Crystal	Symmetry	Case	Theory	Remark	Result
rock-salt ScN	Fm-3m	(001) surface, 18.1 Å film	GGA-PBE	-	mean nearest-neighbour distance 2.227 Å; slab thickness between the outermost nuclei 15.71 Å; minimum atomic pair distance r_min 2.184 Å
ordered Ge0.5Si0.5O2	No. 109	(110) surface, 4.3 Å thick film	GGA-PBEsol	-	mean nearest-neighbour distance 1.743 Å; slab thickness between the outermost nuclei 4.015 Å; minimum atomic pair distance r_min 1.705 Å
Ge2TeSSe2	-	sheet	GGA-PBE	-	mean nearest-neighbour distance 2.569 Å; vertical distance between the top and bottom atoms 3.613 Å; cell length a 7.360 Å; unit-cell edge length b 12.42 Å; average distance d_avg from S to the 3 nearest atoms 2.478 Å; average distance d_avg from Te to the 3 nearest atoms 2.768 Å
NdB6	Pm-3m	(110) surface, 8.7 Å film	GGA-PBEsol	-	mean nearest-neighbour distance 1.844 Å; slab thickness between the outermost nuclei 7.551 Å; minimum atomic pair distance r_min 1.630 Å
TiNb4AlC2 (titanium niobium aluminum carbide)	No. 187	(11-20) surface, 7.7 Å thick film	GGA-PBEsol	-	mean nearest-neighbour distance 2.277 Å; slab thickness between the outermost nuclei 6.093 Å; minimum atomic pair distance r_min 2.064 Å
S1 Se1 W1	No. 164	two-dimensional structure, 2 ML	PBE+D3(BJ)	-	mean nearest-neighbour distance 2.454 Å; vertical distance between the top and bottom atoms 9.580 Å; average layer spacing d_avg 6.375 Å
hcp Cu	P63/mmc	(0001) surface, 6.3 Å film	GGA-PBE	doubtful	mean nearest-neighbour distance 2.557 Å
Zr-Ni-Zn-Al compound Zr2NiZnAl2	No. 12	(010) surface, 7.6 Å thick film	GGA-PBEsol	-	mean nearest-neighbour distance 2.537 Å; slab thickness between the outermost nuclei 6.257 Å; minimum atomic pair distance r_min 2.307 Å
La-Bi compound LaBi2	No. 64	(110) surface, 6.9 Å thick film	GGA-PBEsol	-	mean nearest-neighbour distance 3.217 Å; slab thickness between the outermost nuclei 6.187 Å; minimum atomic pair distance r_min 3.085 Å
wurtzite BeTe	-	(11-20) surface, 4.0 Å thick film	GGA-PBE	-	mean nearest-neighbour distance 2.360 Å; slab thickness between the outermost nuclei 2.275 Å; minimum atomic pair distance r_min 2.360 Å
D0a Cu3Al	-	(100) surface, 8.5 Å thick film	GGA-PBE	-	mean nearest-neighbour distance 2.582 Å; slab thickness between the outermost nuclei 6.498 Å; minimum atomic pair distance r_min 2.572 Å
Sb2 Se1 Te2	No. 160	two-dimensional structure, 3 ML	PBE+D3(BJ)	-	mean nearest-neighbour distance 2.953 Å; vertical distance between the top and bottom atoms 26.77 Å; average layer spacing d_avg 9.765 Å
FeB (iron boride)	-	film, in (001) orientation,, ca. 7 Å thick, outermost boron exchanged for gallium	GGA-PBE	-	mean nearest-neighbour distance 2.051 Å; vertical distance between the top and bottom atoms 7.598 Å; shortest interatomic distance between a substituted site and the remainder of the film 2.350 Å
TiPdSi2	P21/m	(010) surface, 5.3 Å film	r²SCAN	-	mean nearest-neighbour distance 2.431 Å; slab thickness between the outermost nuclei 3.988 Å; minimum atomic pair distance r_min 2.364 Å
PtPdSi2 (platinum palladium silicide)	No. 11	(001) surface, 18.2 Å thick film	GGA-PBE	-	mean nearest-neighbour distance 2.442 Å; slab thickness between the outermost nuclei 17.09 Å; minimum atomic pair distance r_min 2.405 Å
K2Pb3C3O9F2	P63/mmc	sheet, 2 layers	PBE+D3(BJ)	-	mean nearest-neighbour distance 1.712 Å; vertical distance between the top and bottom atoms 21.14 Å; average layer spacing d_avg 11.71 Å
6H-ZnS	-	(10-10) surface, 4.4 Å thick film	r²SCAN	-	mean nearest-neighbour distance 2.179 Å; slab thickness between the outermost nuclei 3.876 Å; minimum atomic pair distance r_min 2.066 Å
Hf3 S1 Se7 Zr1	No. 8	two-dimensional structure, 1-layer slab	PBE+D3(BJ)	-	mean nearest-neighbour distance 2.642 Å; vertical distance between the top and bottom atoms 3.230 Å; cell length a 3.731 Å; unit-cell edge length b 12.88 Å
Y2AlSi2 (yttrium aluminum silicide)	No. 71	(100) surface, 6.1 Å thick film	GGA-PBEsol	-	mean nearest-neighbour distance 2.666 Å; slab thickness between the outermost nuclei 4.091 Å; minimum atomic pair distance r_min 2.400 Å
Mo1 S3 Te1 W1	-	two-dimensional structure	GGA-PBE	-	mean nearest-neighbour distance 2.465 Å; vertical distance between the top and bottom atoms 3.509 Å; cell length a 3.270 Å; unit-cell edge length b 5.636 Å; average distance d_avg from S to the 3 nearest atoms 2.423 Å; average distance d_avg from Te to the 3 nearest atoms 2.720 Å
CaSeO4	I41/a	(001) surface, 5.8 Å film	GGA-PBEsol	-	mean nearest-neighbour distance 1.777 Å; slab thickness between the outermost nuclei 4.764 Å; minimum atomic pair distance r_min 1.652 Å
As2 Br2 Hf1 Ti1	No. 6	two-dimensional structure, 1-layer slab	PBE+D3(BJ)	-	mean nearest-neighbour distance 2.595 Å; vertical distance between the top and bottom atoms 3.266 Å; cell length a 3.665 Å; unit-cell edge length b 6.347 Å
L10 NiZn	P4/mmm	(110) surface, 3.8 Å film	GGA-PBE	-	mean nearest-neighbour distance 2.455 Å; slab thickness between the outermost nuclei 2.288 Å; minimum atomic pair distance r_min 2.417 Å
C1 Hf3 N2	No. 71	(010) surface, 9.1 Å thick film	GGA-PBE	-	mean nearest-neighbour distance 2.190 Å; slab thickness between the outermost nuclei 6.952 Å; minimum atomic pair distance r_min 2.096 Å
Pb5 S2 Se2 Te1	No. 166	(11-20) surface, 8.6 Å thick film	GGA-PBEsol	-	mean nearest-neighbour distance 2.811 Å; slab thickness between the outermost nuclei 7.079 Å; minimum atomic pair distance r_min 2.727 Å
Mo3CrN4 (molybdenum chromium nitride)	No. 164	(10-10) surface, 9.7 Å thick film	GGA-PBEsol	doubtful	mean nearest-neighbour distance 2.058 Å; slab thickness between the outermost nuclei 8.726 Å; minimum atomic pair distance r_min 1.892 Å
Mg-Pb compound MgPb2	No. 187	(11-20) surface, 3.5 Å thick film	GGA-PBEsol	-	mean nearest-neighbour distance 3.094 Å; slab thickness between the outermost nuclei 1.947 Å; minimum atomic pair distance r_min 2.998 Å
TeSe	C2	(100) surface, 16.7 Å film	GGA-PBEsol	-	mean nearest-neighbour distance 2.596 Å; slab thickness between the outermost nuclei 14.86 Å; minimum atomic pair distance r_min 2.531 Å
zinc-blende ZnSe	No. 216	(110) surface, 8.0 Å thick film	GGA-PBEsol	-	mean nearest-neighbour distance 2.394 Å; slab thickness between the outermost nuclei 6.363 Å; minimum atomic pair distance r_min 2.384 Å
Ir1 S1 Sb1	No. 31	(110) surface, 12.1 Å thick film	LDA	-	mean nearest-neighbour distance 2.397 Å; slab thickness between the outermost nuclei 10.39 Å; minimum atomic pair distance r_min 2.254 Å
BiCuSeO	P4/nmm	(100) surface, 5.9 Å film	GGA-PBE	-	mean nearest-neighbour distance 2.317 Å; slab thickness between the outermost nuclei 4.502 Å; minimum atomic pair distance r_min 2.191 Å
rock-salt ScBi	No. 225	(110) surface, 14.7 Å thick film	GGA-PBEsol	-	mean nearest-neighbour distance 2.933 Å; slab thickness between the outermost nuclei 13.11 Å; minimum atomic pair distance r_min 2.851 Å